{"formula": "trigonal SiC", "sg": "#156", "case": "at 3 GPa", "xc": "PBE+D3", "hole mass (harmonic mean over directions) [m_e]": 0.579, "expt.": "SiC (phase not stated) at ambient pressure: hole mass = 1 m_e"}